Calculated properties

| crystal | space group | case | method | remark | static dielectric constant | experimental value |
|---|---|---|---|---|---|---|
| monoclinic UCs2O2Cl4 | C2/m, no. 12 | +1.5% equibiaxial strain in (001) | r²SCAN+D4 | - | 6.0 | - |
| rhombohedral Ag3Rb2FrSb2 | R-3m, no. 166 | - | GGA-PBEsol | doubtful | 13.0 | - |
| cubic TlRhVLi | F-43m, no. 216 | - | GGA-PBEsol | doubtful | 60.1 | - |
| ScGaAlN3 | P3m1 | - | GGA-PBEsol | - | 38.2 | - |
| tetragonal ZnMgS2 | P-4m2, no. 115 | (001) plane strained biaxially by +1.5%, remaining dimensions unchanged | GGA-PBEsol | - | 8.2 | - |
| BeCdHgS3 | P3m1 | - | GGA-PBEsol | doubtful | 13.4 | - |
| wurtzite AlP | P63mc | - | GGA-PBEsol | - | 10.6 | AlP (zincblende, F-43m): static permittivity = 9.8 (298 K) |
| rock-salt NaCl | Fm-3m, no. 225 | +0.75% equibiaxial strain in (110) | GGA-PBEsol | - | 6.2 | unstrained NaCl (rock-salt, Fm-3m): static permittivity = 5.62 |
| triclinic Rb2Sb2OSe3 | P1, no. 1 | - | GGA-PBEsol | - | 16.5 | - |
| monoclinic V2MgCaO7 | C2, no. 5 | - | GGA-PBEsol | - | 11.3 | - |
| tetragonal TiZrO4 | I41md, no. 109 | at a pressure of 6 GPa | GGA-PBEsol | - | 98.9 | TiZrO4 (disordered (high-temperature form), Pbcn) at ambient pressure: static permittivity = 42.4 (ceramic, at 8.3 GHz, 94% dense, quenched, cation-disordered) |
| weberite-type NbLa3O7 | Pnma, no. 62 | (100) plane strained biaxially by +2.4%, remaining dimensions unchanged | GGA-PBEsol | - | 35.2 | - |
| K2PtF6 | P-3m1 | - | GGA-PBEsol | - | 7.0 | - |
| LiF2H | R-3m | - | GGA-PBEsol | - | 7.0 | - |
| trigonal Nb2Na2Se3O | P3m1, no. 156 | - | GGA-PBEsol | doubtful | 15.4 | - |
| monoclinic In2K2S3Te | C2, no. 5 | - | GGA-PBEsol | - | 9.9 | - |
| cubic Ti3ZnLi2O8 | P213, no. 198 | -0.8% equibiaxial strain in (001) | GGA-PBEsol | - | 29.5 | unstrained Ti3ZnLi2O8 (P4332): static permittivity = 26.68 (ceramic, microwave frequency, molten-salt powder, sintered at 975 C) |
| tetragonal ZnMg2O3 | I4/mmm, no. 139 | (100) plane strained biaxially by +1%, remaining dimensions unchanged | GGA-PBEsol | - | 14.9 | - |
| cubic HfOS | P213, no. 198 | - | GGA-PBEsol | - | 16.1 | - |
| rhombohedral LiNCO | R3m, no. 160 | - | GGA-PBEsol | - | 7.9 | - |
| Mg2BeCd3Se6 | P3m1 | - | GGA-PBEsol | doubtful | 9.8 | - |
| Be2Zn2STe3 | R3m | - | GGA-PBEsol | doubtful | 10.0 | - |
| tetragonal BiYO4 | I41/amd, no. 141 | - | GGA-PBEsol | doubtful | 17.7 | - |
| orthorhombic LaSO | Cmce, no. 64 | [100], [001] shear strain component = +2.4% | GGA-PBEsol | - | 15.6 | - |